Simulation summary

* tetragonal Ga$_{4}$InAu$_{3}$Ba$_{2}$ [#115], neutral Au-site vacancy (5-fold site), 30-atom host supercell, chemical potentials taken from the elemental phases: DFT (PBEsol) E$_{f}$ 1.88 eV